Calculated properties

crystal  space group  functional  result  expt.
Mn6NaZnN2  P4/mmm  PBEsol  theoretical band gap E$_{g}$ 0.0 eV  -
HfSi5Ge6  Cm  PBE  cell volume per atom 23 Å^3/atom  -
L12 Pt3Sn  Pm-3m  RPBE+SOC  density of states within about 0.2 eV of the Fermi energy 0.293 states/eV per atom; mean Fermi speed 2.524 10⁵ m/s  -
ZnLiP  F-43m  PBEsol  unit cell dimension a 5.674 Å; crystallographic density D$_{x}$ 3.756 g cm⁻³; mean nearest-neighbour distance 2.457 Å  a = 5.77 Å (C1 type)